First-principles data

[r2SCAN] LuScV2O8 (I-4, #82): energy of mixing ΔE_mix (reference states: ScVO4 and LuVO4, both in space group I41/a) = 6.097 meV/atom